r2SCAN predicts that Rb4Zr6SbTe11 (Pm) has a crystal density of 5.10 g/cm³, a cohesion energy of 4.07 eV/atom and a density of states at the Fermi level of 0.385 per eV per atom.
r2SCAN gives K3BrCl2 (I4/mmm, #139) a high-frequency dielectric constant ε_∞ (r2SCAN) of 2.34.
r2SCAN predicts that the (001) surface of Sr2Pt2In (C2/c, #15) has a surface energy of 0.93 J/m².
vdW-DF-cx predicts that Be2TeSe (P-4m2, #115) has a net magnetic moment μ of 0.00 μ_B/atom.
VASP (PBEsol with hybrid band edges) predicts that GaAs–25% GaP solid solution with 10^19.25 cm⁻³ Mg doping, grown at 725 °C (anion share 0.7) (remark: in holes, at the solubility limit) has a log₁₀(doping limit/cm⁻³) of 18.18.
PBE predicts that H3C–Si(NH)–Si–H dimers at +1.5% strain has a strain plus steric repulsion energy of 1.18 eV per dimer.
r²SCAN+rVV10 predicts that YSnI (P4/nmm, #129) has a net magnetic moment μ of 0.00 μ_B/atom.
HSE (33% exact exchange) defect energies in mass action predicts that SnS grown at 500 °C (anion share 0.9) with Na at a doping level of 10^19.2 cm⁻³ has a log10 of the hole concentration in cm⁻³ of 19.29, a compensating charge density (log10 of the value in cm⁻³) of 14.49, a solid solubility as log10(atoms/cm³) of 19.80 and a dopant supersaturation of -0.184 eV.
Quantum ESPRESSO (PBE, equivalent core) predicts that a surface made up of H3C–Si–O–Si–F dimer units has a Si 2p binding energy shift of the right atom of 2.06 eV.
PBE predicts that the (310) surface of LiPt (Pm-3m, #221) has a work function of 3.61 eV.
HSE06 predicts that RbLaO2 (R-3m) has a computed smallest direct band-gap energy E_g,dir of 4.83 eV.
r²SCAN+rVV10 predicts that the (100) surface of antiperovskite Ba3PbN has a surface energy of 0.57 J/m².
golden-rule ionisation rates on PBE orbitals with energies matched to HSE06 gives a 0.65 µm layer of doped (1 × 10¹⁵/cm³) Al3InP4 an electron-initiated impact ionisation threshold of 3.80 eV.
r²SCAN+rVV10 predicts that the (01-12) surface of delafossite CuGaO2 (R-3m) has a surface energy of 1.06 J/m².
r2SCAN gives HgAl2S4 (Fd-3m) a net magnetic moment μ of 0.00 μ_B/atom.
r2SCAN predicts that the (110) surface of Ca6InAsO2 (Fm-3m, #225) has a work function of 2.32 eV.